* amorphous InGaZnO4 (cooled at 270 K/ps), In atom (bonded to 5 O; to 6 O without the defect; 2.15 Å from the defect) at an O vacancy holding one H (charge +1; as H on metal; the missing O was bonded to 2 In and 2 Ga; nearest metals Ga at 1.9 Å, In at 2.2 Å, Ga at 2.6 Å, In at 2.8 Å and In at 3.5 Å): r²SCAN (remark: such values missed their lab check, which had only other elements; a learned potential made the glass) indium-115 quadrupolar coupling C_Q 230 MHz, electric field gradient asymmetry parameter 0.21